Task: estimate the r2SCAN+rVV10 result for the band of the O-H stretch of OH bonded to Si (one mode per cell) at the reacting site after the step Sn-O-H* + HfCl4 → Sn-O-HfCl3* + HCl (earlier: SnCl4 binds at O-H and loses Cl as HCl, then H2O replaces the grafted group's Cl with OH, releasing HCl (three times)) on α-cristobalite SiO2(101) with 4.9 single silanols per nm² (1.6 nm² cell) (remark: not checked against measurements; the product may have lower forms).
Answer: IIR per cell (E ⊥ surface) 4.3 km/mol